DFT results

Q: What does DFT (r2SCAN) give for Sr6Cd5 [I4/mmm]?
A: The magnetic moment is 0.00 μ_B/atom.

Q: What does DFT (r2SCAN) give for Ta3O2 [Aem2, orthorhombic]?
A: The magnetic moment is 0.00 μ_B/atom.

Q: What does DFT (r2SCAN) give for Al4FeTc3 [Pmma, orthorhombic]?
A: The magnetic moment is 0.00 μ_B/atom.

Q: What does hybrid DFT (HSE06) give for weberite-type TaLa3O7 [Cmcm, orthorhombic]?
A: The magnetic moment is 0.00 μ_B/atom.

Task: estimate the r²SCANh result for CdCs2Te2 [Ibam, orthorhombic].
Answer: magnetic moment 0.00 μ_B/atom

Q: What does DFT (r2SCAN) give for Al6ZnCu6 [Immm, orthorhombic]?
A: The magnetic moment is 0.00 μ_B/atom.

Task: estimate the r²SCAN+rVV10 result for Li2BaS2 [I4/mmm].
Answer: magnetic moment 0.00 μ_B/atom

Q: What does DFT (r2SCAN) give for Os3MnY2 [P63/mmc, hexagonal]?
A: The magnetic moment is 0.00 μ_B/atom.

Q: What does DFT (r2SCAN) give for Ni3Cu3Li4Te2O16 [R32, rhombohedral] (remark: the magnetic order is undecided)?
A: The magnetic moment is 0.25 μ_B/atom.

Q: What does DFT (r2SCAN) give for Lu2Ba3O7 [I4/mmm, tetragonal] (remark: the magnetic order is undecided)?
A: The magnetic moment is 0.17 μ_B/atom.

Q: What does DFT (PBEsol) give for ScCaSb [I4/mmm, tetragonal]?
A: The magnetic moment is 0.20 μ_B/atom.

Q: What does r²SCAN+rVV10 give for tr6-CaSi2?
A: The magnetic moment is 0.00 μ_B/atom.